Simulation summary

transition-state theory on RPBE//r²SCAN+rVV10 run on α-cristobalite SiO2(101) with a single-silanol density of 4.9 nm⁻², reaction O-WF5* + MeOH → O-WF4(OMe)* + HF (co-reactant's ligand exchange; following O-H* + WF6 → O-WF5* + HF; the grafted W is bonded to one O of the surface), 1.63 nm² cell (remark: r2SCAN+rVV10 missed its lab check on barriers) finished: log_10 r for barrier crossing from the gas phase (r in s⁻¹ per unoccupied site, p = 1 Torr, T = 100 °C) = -15.0, log_10 r for barrier crossing from the gas phase (r in s⁻¹ per unoccupied site, p = 1 Torr, T = 200 °C) = -12.0, log_10 r for barrier crossing from the gas phase (r in s⁻¹ per unoccupied site, p = 1 Torr, T = 300 °C) = -10.0, log_10 r for barrier crossing from the gas phase (r in s⁻¹ per unoccupied site, p = 1 Torr, T = 400 °C) = -8.6, common logarithm of the rate coefficient in s⁻¹ for reaction from the adsorbed state at T = 100 °C = -9.0, common logarithm of the rate coefficient in s⁻¹ for reaction from the adsorbed state at T = 200 °C = -5.0
DD-PBE0 on HSE06 geometries run on baddeleyite-type HfO2, (Y(Hf)–H(i)) defect complex, charge -1, spin 1/2, about C1 symmetry, nucleus: Hf with 7 O at 2.05 to 2.24 Å, 3.54 Å from the atom with the most spin (remark: hardly checked against measurements for such a metal; this charge is never the stable one; the orbital term is left out, and may be large; the isotropic part lacks core polarization) finished: isotropic hyperfine coupling constant of ¹⁷⁷Hf = 13.5 MHz, axial part (A∥ − A_iso)/2 of the ¹⁷⁷Hf hyperfine tensor = -0.39 MHz